Calculations on orthorhombic ordered W0.5Mo0.5N(100) (Imm2, No. 44) (7.2-Å-thick slab) with rev-vdW-DF2 yield a WF of 4.69 eV.

Calculations on a sheet of monoclinic SnGeBi4Se8 (Cm, No. 8) (layer number N = 1) with rev-vdW-DF2 (remark: doubtful) yield a WF of 5.78 eV.

With PW91, we obtain for a (110) film of TaC (about 8 Å thick, with zirconium in place of the outermost tantalum) a WF of 3.19 eV.

Calculations on orthorhombic PtPd3Ni2Si3(010) (Amm2, No. 38) (10.6-Å-thick slab) with r2SCAN meta-GGA yield a WF of 4.69 eV.

Calculations on orthorhombic Ta2NbGe6(001) (C222, No. 21) (20.4-Å-thick slab) with DFT (PBEsol) yield a WF of 4.46 eV.

Calculations on orthorhombic VTiO4(100) (Cmmm, No. 65) (9.8-Å-thick slab) with DFT (PBE) yield a WF of 5.96 eV.

With PBE+D3(BJ), we obtain for a sheet of 1T-TiSe2 (P-3m1, No. 164) (N = 4 layers) a WF of 5.34 eV.

With r2SCAN meta-GGA, we obtain for tetragonal Fe4Ni(110) (I4/m, No. 87) (8.9-Å-thick slab) a WF of 3.92 eV.

Calculations on the (10-11) surface of hcp Cd (P63/mmc) (11.9 Å film) with DFT (PBE) (remark: doubtful: the cells may differ in a second way, such as a distortion that only some of them made, so their differences needn't come from the stated change) yield a WF of 3.89 eV. Measurements on Cd (P63/mmc) find a work function of 4 eV (photoelectric).

With r2SCAN+D3(BJ)-ATM, we obtain for a sheet of monoclinic NbWS2Se2 (Cm, No. 8) (layer number N = 1) (remark: doubtful) a WF of 5.93 eV.

Calculations on the (001) surface of WMoSi4 (I41/amd) (11.7 Å film) with DFT (PBEsol) yield a WF of 4.49 eV.

Calculations on monoclinic NbMo5(100) (P2/m, No. 10) (8.3-Å-thick slab) with DFT (PBEsol) yield a WF of 3.58 eV.

With DFT (PBEsol), we obtain for a (110) film of PtAgCuZn (slab thickness of about 9 Å, surface indexed in the ordered cell) a WF of 4.95 eV.

Calculations on monoclinic CoAl6(100) (C2/m, No. 12) (8.6-Å-thick slab) with DFT (PBEsol) yield a WF of 4.17 eV.

With PW91, we obtain for rutile-type OsO2(001) (11.2-Å-thick slab) a WF of 3.92 eV.

With PBE+D4, we obtain for orthorhombic AlCu(001) (Pmmn, No. 59) (5.2-Å-thick slab) a WF of 3.82 eV.